r²SCAN+rVV10 run on α-GeSe (Pnma), Nb on Ge's site finished: nearest-neighbour Nb–Se distance, charge state +2 = 2.63 angstrom, magnitude of the Nb displacement from its lattice site for defect charge +2 = 0.56 angstrom, nearest-neighbour Nb–Se distance, charge state +1 = 2.60 angstrom, magnitude of the Nb displacement from its lattice site for defect charge +1 = 0.57 angstrom, nearest-neighbour Nb–Se distance, charge state 0 = 2.64 angstrom, magnitude of the Nb displacement from its lattice site for defect charge 0 = 0.83 angstrom
r²SCAN+rVV10 run on rhombohedral Bi2Se3 (R-3m), Nb on Bi's site finished: nearest-neighbour Nb–Se distance, charge state +2 = 2.54 angstrom, magnitude of the Nb displacement from its lattice site for defect charge +2 = 0.08 angstrom, nearest-neighbour Nb–Se distance, charge state +1 = 2.58 angstrom, magnitude of the Nb displacement from its lattice site for defect charge +1 = 0.14 angstrom